{"compound": "bare GaAs(110)", "system": "O atom (bonded to O, and to 2 Ga of the surface) of intact adsorbed O2, coverage 0.74 per nm²", "method": "r2SCAN ΔSCF on r2SCAN+rVV10 geometries", "remark": "its lab check passed, but had no case like this; a bond of the surface opens; less sure, as electrons probably drifted into a level that the hole pulls down", "core-level O 1s binding energy (from the vacuum level of the adsorbate-free surface, calibrated to one measured line) [eV]": 536.60}
{"compound": "fluorinated wurtzite ZnO(10-10), with 11.9 F per nm²", "system": "surface O atom (bonded to 4 Zn; 1.6 Å below the adsorbate-free surface's top heavy atom) beside reacted HCl (split into Cl (on Zn) and H (on O)), coverage 0.75 per nm²", "method": "r2SCAN ΔSCF on r2SCAN+rVV10 geometries", "remark": "its lab check passed, but had no case like this; the surface is metastable, as it has a lower form; other products may be lower", "core-level O 1s binding energy (from the vacuum level of the adsorbate-free surface, calibrated to one measured line) [eV]": 537.38, "core-level O 1s binding-energy shift (relative to the substrate's own line) [eV]": 0.21, "initial-state part of the O 1s shift (relative to the substrate's own line) [eV]": -0.03, "final-state (screening) part of the O 1s shift (relative to the substrate's own line) [eV]": 0.24}
{"compound": "α-quartz SiO2(10-10) with 7.6 vicinal silanols per nm²", "system": "surface O atom (bonded to H and Si, and to Al of the adsorbate; donating an H bond to O; level with the adsorbate-free surface's top heavy atom) beside the adsorbed product of the step O-H* + AlMe3 → O-AlMe2* + CH4, coverage 0.76 per nm²", "method": "HSE06 ΔSCF on r2SCAN+rVV10 geometries", "remark": "its lab check passed, but had no case like this; the product may have lower forms", "core-level O 1s binding energy (from the vacuum level of the adsorbate-free surface, calibrated to one measured line) [eV]": 539.25, "core-level O 1s binding-energy shift (relative to the substrate's own line) [eV]": 1.16}
{"compound": "monoclinic-phase HfO2(001) capacitor with Ti3AlC(001) electrodes", "system": "added O atom (bonded to 1 Al at 1.86 Å and 2 Hf at 2.02 to 2.20 Å; 1.9 Å into the monoclinic HfO2(001) from the electrode's outer plane) at interstitial O (1.9 Å into the monoclinic HfO2(001) from the electrode's outer plane) in a stack", "method": "LAK ΔSCF on r2SCAN geometries", "remark": "atoms' shifts narrowly missed their lab check; one small model of the interface; the stack's own moments are left out; the oxide's binding energies are probably too high", "core-level O 1s binding energy (from the Fermi level, calibrated to one measured line) [eV]": 530.83}
{"compound": "bare β-Si3N4(0001)", "system": "O atom (bonded to H and O, and to Si of the surface) of intact adsorbed H2O2, coverage 0.67 per nm²", "method": "PBEsol ΔSCF on r2SCAN+rVV10 geometries", "remark": "its lab check passed, but had no case like this; the surface is metastable, as it has a lower form; at best metastable, as a reacted form is lower; less sure, as electrons probably drifted into a level that the hole pulls down", "core-level O 1s binding energy (from the vacuum level of the adsorbate-free surface, calibrated to one measured line) [eV]": 541.15}
{"compound": "fluorinated monoclinic HfO2(001) with 7.6 × 10¹⁴ bridging F atoms/cm²", "system": "O atom (bonded to H and O, and to Hf of the surface; donating an H bond to F, donating an H bond to O; one of 2 alike) of intact adsorbed H2O2, coverage 0.95 × 10¹⁴ cm⁻²", "method": "HSE06 ΔSCF on r2SCAN+rVV10 geometries", "remark": "its lab check passed, but had no case like this; one of several forms of this termination; the surface is metastable, as it has a lower form; less sure, as electrons probably drifted into a level that the hole pulls down", "core-level O 1s binding energy (from the vacuum level of the adsorbate-free surface, calibrated to one measured line) [eV]": 540.48, "core-level O 1s binding-energy shift (relative to the substrate's own line) [eV]": 4.00}
{"compound": "clean bixbyite In2O3(111) surface", "system": "surface O atom (bonded to 3 In, and to B of the adsorbate; 0.2 Å above the adsorbate-free surface's top heavy atom) beside reacted BCl3 (split into BCl2 (on O) and Cl (on In)), coverage 0.56 × 10¹⁴ cm⁻²", "method": "HSE06 ΔSCF on r2SCAN+rVV10 geometries", "remark": "its lab check passed, but had no case like this; other products may be lower", "core-level O 1s binding energy (from the vacuum level of the adsorbate-free surface, calibrated to one measured line) [eV]": 536.72, "core-level O 1s binding-energy shift (relative to the substrate's own line) [eV]": 1.82}
{"compound": "GaN(10-10), with one F on each top Ga and one H on each top N", "system": "O atom (in Cl2MoO2; bonded to Mo) of reacted MoO2Cl2 (turned into Cl2FMoO2 (with F from the slab, on F and Ga)), coverage 1.01 × 10¹⁴ cm⁻²", "method": "r2SCAN ΔSCF on r2SCAN+rVV10 geometries", "remark": "its lab check passed, but had no case like this; other products may be lower", "core-level O 1s binding energy (from the vacuum level of the adsorbate-free surface, calibrated to one measured line) [eV]": 537.57}
{"compound": "clean h-La2O3(0001) surface", "system": "surface O atom (bonded to La, and to C of the adsorbate; 1.8 Å above the adsorbate-free surface's top heavy atom) beside intact adsorbed Mo(CO)6, coverage 0.83 × 10¹⁴ cm⁻²", "method": "HSE06 ΔSCF on r2SCAN+rVV10 geometries", "remark": "its lab check passed, but had no case like this; a bond of the surface opens; a little less sure, as it converged slowly", "core-level O 1s binding energy (from the vacuum level of the adsorbate-free surface, calibrated to one measured line) [eV]": 535.35}
{"compound": "Al2O3(0001) (α phase, clean surface)", "system": "surface O atom (bonded to 3 Al, and to Si of the adsorbate; 0.1 Å below the adsorbate-free surface's top heavy atom; one of 2 alike) beside the adsorbed product of the step SiH3* → SiH2* + H* (earlier: SiH3(NiPr2) dissociates at its bond to NiPr2), coverage 0.73 × 10¹⁴ cm⁻²", "method": "r2SCAN ΔSCF on r2SCAN+rVV10 geometries", "remark": "its lab check passed, but had no case like this; the product may have lower forms", "core-level O 1s binding energy (from the vacuum level of the adsorbate-free surface, calibrated to one measured line) [eV]": 536.22, "core-level O 1s binding-energy shift (relative to the substrate's own line) [eV]": 0.89, "initial-state part of the O 1s shift (relative to the substrate's own line) [eV]": 0.75, "final-state (screening) part of the O 1s shift (relative to the substrate's own line) [eV]": 0.14}
{"compound": "W(110)-(2×1) with 0.5 ML of O in threefold hollow sites", "system": "O atom (in CO; bonded to C) of reacted Mo(CO)6 (split into C5MoO5 (on O) and CO (on W)), coverage 0.88 × 10¹⁴ cm⁻²", "method": "PBEsol ΔSCF on r2SCAN+rVV10 geometries", "remark": "its lab check passed, but had no case like this; other products may be lower", "core-level O 1s binding energy (from the Fermi level, calibrated to one measured line) [eV]": 531.25}
{"compound": "(001)-oriented monoclinic ZrO2 after surface hydroxylation (7.5 × 10¹⁴ OH/cm² in bridging sites)", "system": "O atom (in Cl2HHfO; bonded to H and Hf, and to Zr of the surface) of the adsorbed product of the step O-HfCl3* + H2O → O-HfCl2(OH)* + HCl (earlier: HfCl4 binds at O-H and loses Cl as HCl), coverage 0.93 × 10¹⁴ cm⁻²", "method": "r2SCAN ΔSCF on r2SCAN+rVV10 geometries", "remark": "its lab check passed, but had no case like this; the product may have lower forms", "core-level O 1s binding energy (from the vacuum level of the adsorbate-free surface, calibrated to one measured line) [eV]": 537.02, "core-level O 1s binding-energy shift (relative to the substrate's own line) [eV]": 2.00, "initial-state part of the O 1s shift (relative to the substrate's own line) [eV]": 0.68, "final-state (screening) part of the O 1s shift (relative to the substrate's own line) [eV]": 1.32}